Calculated properties

DFT-PBEsol run on I1 K1 O3 (P21/m, #11) (remark: doubtful) finished: mean NN distance = 2.020 angstrom, length of lattice vector c = 7.189 angstrom, average distance d_avg from I to the 3 nearest atoms = 1.826 angstrom
PET-OMAD-S (machine-learned potential) run on In1 Pd1(100) surface (C2/m, #12), 12.2 Å film finished: surface formation energy = 1.48 J/m2
PBEsol+DMFT run on Al3 Ir1 Ti2 (P63/mmc, #194), neutral antisite Ir on the Ti sublattice (Ir(Ti)), 36-atom cell finished: largest paramagnetic-state d-shell local moment at long times = 0.384 Bohr magnetons, largest instantaneous d-electron local moment = 1.656 Bohr magnetons
DFT-PBEsol run on Ag2 Ge1 Hg1 S1 Te3 (Cm, #8) finished: calculated VBM–CBM gap = 0.00 eV
DFT-PBEsol run on Au1 La1 S2 (C2/m, #12), Sr-on-La substitution (Sr(La)), 1 in 9 finished: substitutional energy = 1.85 eV
EV93 run on silver gallium oxide(010) surface (Pna21, #33), 7.1 Å film finished: calculated VBM–CBM gap = 0.95 eV [expt.: bulk AgGaO2 (β, cristobalite structure, Pna21): band gap = 2.18 eV]
DFT (r2SCAN) run on Cs4Fe2O5 (C2/c), neutral O vacancy (site 2 of 3), 44-atom cell, from the pure elements (remark: not the ground state) finished: formation enthalpy = 3.66 eV
DFT (r2SCAN) run on delafossite silver indium oxide, Y-on-In substitution (Y(In)), 1 in 7 finished: unit-cell edge length a = 3.314 angstrom, length of lattice vector c = 18.93 angstrom, mean dopant-site bond length (CN = 6) = 2.262 angstrom, change in average atomic volume = 1.700 %